DFT results

Within r²SCAN, zinc-blende BeS (F-43m) is found to have a formation energy from the elements of -1.22 eV per atom. Experiment gives it a formation enthalpy of -56.1 kcal/mol (sphalerite, powder).

Within r²SCAN, orthorhombic AuLa (Pnma) is found to have a formation energy from the elements of -0.90 eV per atom.

Within r²SCAN, rhombohedral YSb₃Se₆ (R3m) is found to have a formation energy from the elements of -0.72 eV per atom.

Within r2SCAN+rVV10, tetragonal HoClF₂ (P4₂/mnm) is found to have a formation energy from the elements of -3.85 eV per atom.